Calculated properties

Task: estimate the HSEsol result for a neutral La vacancy in MgLaPtGe2 in I-4m2 (25-atom cell).
Answer: D(E) averaged from about 0.4 eV below to about 0.4 eV above EF 0.247 states/eV per atom

Q: What does OFR2 give for BiC₄Y₈ in #12?
A: The D(E) averaged from about 0.4 eV below to about 0.4 eV above EF is 0.733 states/eV per atom.

Q: What does PBEsol give for Fe₁₃Ge₃ in #221?
A: The D(E) averaged from about 0.4 eV below to about 0.4 eV above EF is 0.974 states/eV per atom, the spin polarization near EF is -1.04 % and the largest local magnetic moment (spin contribution) is 2.477 μ_B.

Task: estimate the r2SCAN+rVV10 result for Al substituting for Co in ZrTaCo4 in F-43m (1 in 16).
Answer: D(E) averaged from about 0.4 eV below to about 0.4 eV above EF 1.054 states/eV per atom, spin polarization near EF 1.88 %, total magnetization of the cell 17.74 μ_B and largest local magnetic moment (spin contribution) 1.413 μ_B

Task: estimate the r²SCAN result for a neutral C interstitial in Zr8C3N2 in C2/m (26-atom cell).
Answer: D(E) averaged from about 0.4 eV below to about 0.4 eV above EF 0.326 states/eV per atom

Task: estimate the HSE06 result for Hf4TiV2N7 in R3m (remark: not the ground state; doubtful).
Answer: D(E) averaged from about 0.4 eV below to about 0.4 eV above EF 0.341 states/eV per atom

Q: What does rVV10 give for TiMo3STe7 in Pm?
A: The D(E) averaged from about 0.4 eV below to about 0.4 eV above EF is 0.533 states/eV per atom.

Task: estimate the HSE06 result for the neutral Vac_Si defect (site 2 of 3) in BaSi₆ in #63 (28-atom cell).
Answer: D(E) averaged from about 0.4 eV below to about 0.4 eV above EF 0.197 states/eV per atom

Task: estimate the PBEsol result for Fe₂NNiZn in #123.
Answer: D(E) averaged from about 0.4 eV below to about 0.4 eV above EF 0.819 states/eV per atom, spin polarization near EF -25.81 %, Voigt–Reuss–Hill shear modulus 97.48 GPa, Young's modulus (Voigt–Reuss–Hill average) 251.1 GPa, elastic constant C11 376.0 GPa and elastic constant C12 87.82 GPa

Task: estimate the SOGGA result for Au₁₂Ge in #204.
Answer: D(E) averaged from about 0.4 eV below to about 0.4 eV above EF 0.343 states/eV per atom

Q: What does optB88-vdW give for BiMg₄Sn₃Sr₂ in #115?
A: The D(E) averaged from about 0.4 eV below to about 0.4 eV above EF is 0.174 states/eV per atom.

Task: estimate the r2SCAN+SOC result for Pb substituting for Al (site 1 of 3) in WAl5 in P6322 (1 in 40).
Answer: D(E) averaged from about 0.4 eV below to about 0.4 eV above EF 0.195 states/eV per atom

Task: estimate the OFR2 result for the Te_Se defect in Se₄SnY₅ in #87 (1 in 12).
Answer: D(E) averaged from about 0.4 eV below to about 0.4 eV above EF 0.431 states/eV per atom

Task: estimate the v2-sregTM result for the Sb_Nb defect in cubic BaNbO₃ (1 in 8) (remark: doubtful: the k-mesh, or the interpolation on it, may be too coarse).
Answer: D(E) averaged from about 0.4 eV below to about 0.4 eV above EF 0.318 states/eV per atom

Q: What does vdW-DF2 give for Al₂IrLa in #160?
A: The D(E) averaged from about 0.4 eV below to about 0.4 eV above EF is 0.675 states/eV per atom.

Q: What does AM05 give for ScAu4 in I4/m?
A: The D(E) averaged from about 0.4 eV below to about 0.4 eV above EF is 0.270 states/eV per atom.

Task: estimate the r²SCAN result for Ta substituting for Hf in Hf4Co7Ge6 in Im-3m (1 in 8).
Answer: D(E) averaged from about 0.4 eV below to about 0.4 eV above EF 0.545 states/eV per atom

Task: estimate the HSE06 result for the neutral Vac_Rb defect (next to 6 S) in Fe₂Rb₄S₅ in #2 (44-atom cell) (remark: not the ground state).
Answer: D(E) averaged from about 0.4 eV below to about 0.4 eV above EF 0.105 states/eV per atom, spin polarization near EF 91.11 %, total magnetization of the cell 27 μ_B and largest local magnetic moment (spin contribution) 3.601 μ_B

Q: What does LAK give for BCrZr in #129?
A: The D(E) averaged from about 0.4 eV below to about 0.4 eV above EF is 0.589 states/eV per atom.

Q: What does HSE12s give for Ag4CuIn in P3m1?
A: The D(E) averaged from about 0.4 eV below to about 0.4 eV above EF is 0.232 states/eV per atom.

Q: What does PBEsol give for the Sr_La defect (next to 8 Ag and 6 La) in Ag₃La₅ in #123 (1 in 20)?
A: The D(E) averaged from about 0.4 eV below to about 0.4 eV above EF is 1.089 states/eV per atom.

Task: estimate the PBEsol result for the neutral Vac_Sc defect (site 2 of 2) in C₂CuSbSc₄ in #187 (32-atom cell).
Answer: D(E) averaged from about 0.4 eV below to about 0.4 eV above EF 0.382 states/eV per atom

Task: estimate the r²SCAN result for FeMo₂ in #69 (remark: doubtful: the cells may differ in a second way, such as a distortion that only some of them made, so their differences needn't come from the stated change).
Answer: D(E) averaged from about 0.4 eV below to about 0.4 eV above EF 0.967 states/eV per atom

Q: What does PBEsol give for AsTi₂ in #157?
A: The D(E) averaged from about 0.4 eV below to about 0.4 eV above EF is 0.974 states/eV per atom.

Task: estimate the mBEEF result for a neutral Mo-on-Ni antisite in MoRu2Ni in P4/mmm (32-atom cell).
Answer: D(E) averaged from about 0.4 eV below to about 0.4 eV above EF 0.735 states/eV per atom

Task: estimate the HSEsol result for the neutral Vac_Mo defect (site 2 of 2) in C₅Mo₂Si₂Ti in #160 (40-atom cell).
Answer: D(E) averaged from about 0.4 eV below to about 0.4 eV above EF 0.227 states/eV per atom

Q: What does r²SCAN give for HfTiAu10Zn8 in I4/mmm (remark: doubtful)?
A: The D(E) averaged from about 0.4 eV below to about 0.4 eV above EF is 0.321 states/eV per atom and the formation energy referenced to the P4/mmm phases of HfAu₅Zn₄ and TiAu₅Zn₄ is -7.716 meV per atom.

Q: What does BLYP give for GaNb₃Ru₄ in #166?
A: The D(E) averaged from about 0.4 eV below to about 0.4 eV above EF is 0.909 states/eV per atom.

Q: What does r2SCAN+SOC give for a neutral Y-on-In antisite in YPd9In2 in P4/mmm (24-atom cell)?
A: The D(E) averaged from about 0.4 eV below to about 0.4 eV above EF is 0.577 states/eV per atom.

Task: estimate the r2SCAN+D3(BJ) result for Bi substituting for Se in Zr3Se2Te4 in P-3m1 (1 in 8).
Answer: D(E) averaged from about 0.4 eV below to about 0.4 eV above EF 0.263 states/eV per atom

Task: estimate the vdW-DF2 result for Zn substituting for Al (3-fold site) in PdAl3 in P21/m (1 in 36).
Answer: D(E) averaged from about 0.4 eV below to about 0.4 eV above EF 0.265 states/eV per atom

Task: estimate the vdW-DF-cx result for the Fe_Ta defect (3-fold site) in AlC₃Ta₄ MAX phase (12.5% Fe).
Answer: D(E) averaged from about 0.4 eV below to about 0.4 eV above EF 0.261 states/eV per atom